DFT results

r2SCAN meta-GGA gives the YMoN3 (001) surface in C2/c, monoclinic (N termination above 2 N) a γ_surf of 1.58 J/m2.
r2SCAN meta-GGA predicts that the Sc2Ni (111) surface in Fd-3m, cubic (half a plane of Sc termination above 3 Sc) has a γ_surf of 1.52 J/m2.